compound	symmetry	functional	V/N [Å³/atom]
Co2Fe2Mn3	R-3m, rhombohedral	DFT (PBEsol)	10.1
In4Se3S	Pm, monoclinic	r2SCAN+D3(BJ)	28.8
NiCo5	P-62m, hexagonal	PET-OMat-S (machine-learned potential)	10.8
SnCu2Hf2SiAsP	I212121, orthorhombic	DFT (r2SCAN)	16.5